formula; space group; system; functional; remark; ΔE_f [eV]
PdBa4SeI2; #10; neutral Ba vacancy defect (next to 3 I, 1 Pd and 2 Se), 32-atom supercell, referenced to the pure elements; GGA-PBEsol; -; 1.28
Hf4GePN2; P-6m2; neutral P vacancy, 32-atom cell, from the pure elements; HSE; doubtful: it includes the strain energy of another functional's geometry; 3.39
Sn8Ni7; #10; neutral Sn vacancy defect (next to 5 Ni and 1 Sn), supercell of 30 atoms, under nickel-rich conditions; r2SCAN+rVV10; -; 1.70
Zn5MgO6; #115; neutral O interstitial, 48-atom supercell, referenced to the pure elements; MACE-MPA-0 (machine-learned potential); -; 1.56
In3Na; #221; neutral In vacancy defect, supercell of 32 atoms, under indium-rich conditions; HSE; doubtful: it includes the strain energy of another functional's geometry; 0.48
Pd9PtNb2; #123; neutral Pt antisite on the Pd site (site 3 of 4), 24-atom supercell, referenced to the pure elements; r2SCAN+SOC; doubtful: it includes the strain energy of another functional's geometry; -0.38
Hf2ZrTiO8; C2/m; neutral Zr-on-Hf antisite, 36-atom cell, from the pure elements; r²SCAN; doubtful: it includes the strain energy of another functional's geometry; 0.50
AlZnCuPd; #99; neutral Al antisite on the Pd site, 32-atom supercell, referenced to the pure elements; optB88-vdW; doubtful: it includes the strain energy of another functional's geometry; 1.60
Cd3ZnSSe3; Amm2; neutral Se vacancy (next to 3 Cd and 1 Zn), 32-atom cell, from the pure elements; r2SCAN+D3(BJ)-ATM; -; 2.91
CdPt5P; #123; neutral P antisite on the Pt site (11-fold site), 28-atom supercell, referenced to the pure elements; r2SCAN+SOC; doubtful: it includes the strain energy of another functional's geometry; 1.04
In3Sn3Se8; R-3m; neutral In vacancy (6-fold site), 28-atom cell, from the pure elements; r2SCAN+D3(BJ); doubtful: it includes the strain energy of another functional's geometry; 1.78
Nb2V3Al; R-3m; neutral Nb vacancy, 24-atom cell, from the pure elements; GGA-PBEsol; -; 4.28
Ti3HfC2N2; #47; neutral Ti vacancy defect (next to 2 C and 4 N), 32-atom supercell, referenced to the pure elements; GGA-PBEsol; -; 5.43
Al2ScLa; #225; neutral Sc antisite on the Al site, 32-atom supercell, referenced to the pure elements; r²SCAN; -; 0.71
Pt2Pd4GeSi2; P1; neutral Si vacancy (site 2 of 2), 27-atom cell, from the pure elements; r²SCAN; -; 2.68
BaMg2Sb2; C2/c; neutral O interstitial, 40-atom cell, from the pure elements; MACE-MPA-0 (machine-learned potential); -; -2.74
CaMg14Zr; P4/mmm; neutral O interstitial, 32-atom cell, from the pure elements; HSE; doubtful: it includes the strain energy of another functional's geometry; -4.20
PdCuLaSb2; #129; neutral B interstitial, 40-atom supercell, referenced to the pure elements; optB88-vdW; doubtful: it includes the strain energy of another functional's geometry; 2.57
Zn5CdSeTe5; #8; neutral Cd antisite on the Zn site (site 3 of 5), 36-atom supercell, referenced to the pure elements; PET-MAD-S 1.6 (machine-learned potential); -; 0.19
Bi2Mg2RbCs; #99; neutral Bi vacancy defect (site 1 of 2), 24-atom supercell, referenced to the pure elements; PET-OMat-S (machine-learned potential); -; 2.44
ZrHf3O8; #111; neutral Hf interstitial, 24-atom supercell, referenced to the pure elements; SevenNet-0 (machine-learned potential); -; 4.88
SnAg2RaSe4; #23; neutral Ra vacancy defect, 32-atom supercell, referenced to the pure elements; r²SCAN; -; 6.21
VTiCSi; #25; neutral C vacancy defect, 32-atom supercell, referenced to the pure elements; r²SCAN; -; 1.41
CuRh4Sr2Sb3; #115; neutral H interstitial, 30-atom supercell, referenced to the pure elements; r²SCAN; -; -0.19
Pt4LaGe12; #204; neutral Ge antisite on the Pt site, 34-atom supercell, referenced to the pure elements; MACE-MPA-0 (machine-learned potential); -; 1.87
In7P5Sb2; P1; neutral P-on-Sb antisite (site 1 of 2), 28-atom cell, from the pure elements; r²SCAN; -; -0.32
AlAu2Y3; #123; neutral Al vacancy defect, 24-atom supercell, referenced to the pure elements; r²SCAN; -; 1.43
Ge5Si3; #115; neutral Si antisite on the Ge site (site 1 of 3), supercell of 32 atoms, under germanium-rich conditions; GGA-PBEsol; -; -0.05
NbTa2TiC4; #123; neutral Ta antisite on the Nb site, 32-atom supercell, referenced to the pure elements; GGA-PBEsol; -; -0.12
Zn4Pd2Pt3; #164; neutral Pd vacancy defect, 36-atom supercell, referenced to the pure elements; r²SCAN; -; 1.15
ZnMg3Ca2; #194; neutral N interstitial, 36-atom supercell, referenced to the pure elements; GGA-PBEsol; -; -1.05
In4Sb3Se; #121; neutral Se vacancy defect, 32-atom supercell, referenced to the pure elements; DFT-LDA; doubtful: it includes the strain energy of another functional's geometry; 1.65